Computed values

- W (110), bare, MoCl5 adsorbed on a full inhibitor layer of thiophene (bound by thiophene → C4H4S*; 2.7 per nm²), A = 1.48 nm² per cell: r2SCAN+rVV10 (remark: the adsorbed precursor is ionized, so this holds only at about one per cell) d(Mo_mol···S_inh), shortest 3.48 Å, Mo height of the precursor above the pristine layer's top heavy atom 2.8 Å, sum of the Bader net atomic charges over the adsorbed molecule -0.85 e
- amorphous Al$_2$O$_3$ with 7.2×10¹⁴ OH/cm², MoO2Cl2 adsorbed on a full inhibitor layer of benzenethiol (bound by PhSH + OH* → C6H5S* + H2O; 2.7 per nm²), A = 1.11 nm² per cell: r2SCAN+rVV10 (remark: one patch of a glass that a learned potential made; the slab has a lower form) d(Mo_mol···S_inh), shortest 2.51 Å, Mo height of the precursor above the pristine layer's top heavy atom -2.4 Å, sum of the Bader net atomic charges over the adsorbed molecule -0.31 e